compound & space group & functional & result \\
\hline
half-Heusler ScPdBi & - & r2SCAN & high-frequency relative permittivity 22.1; ionic contribution to the dielectric constant 3.28; n 4.70; double refraction 0.000; below-bandgap Fresnel reflectance 0.421; electronic polarizability 14.1 Å³ per formula unit \\
La2Ti2SiO9 & C2/m, #12 & HSE06 & high-frequency relative permittivity 4.18; n 2.04; double refraction 0.116; below-bandgap Fresnel reflectance 0.118; electronic polarizability 21.5 Å³ per formula unit \\